Computed values

Q: What does optB86b-vdW on r2SCAN geometries give for Li on Si's site in Pd2Si (P-62m) (the lowest of the inequivalent sites, rich limits set by the pure elements or spontaneous vacancies, ignoring other compounds) (remark: not checked against measurements)?
A: The solution energy of Li under Pd-rich conditions, relative to bulk Li is -1.26 eV and the solution energy of Li under Si-rich conditions, relative to bulk Li is 0.77 eV.

Task: estimate the RPBE on r2SCAN geometries result for Pt_Nb in N3 Nb4 (I4/mmm, no. 139) (most favorable crystallographically distinct site, rich conditions limited only by the pure elements or spontaneous vacancies, no other intermetallics or compounds included) (remark: not checked against measurements).
Answer: solution energy of Pt under Nb-rich conditions, relative to bulk Pt 2.63 eV and solution energy of Pt under N-rich conditions, relative to bulk Pt 1.26 eV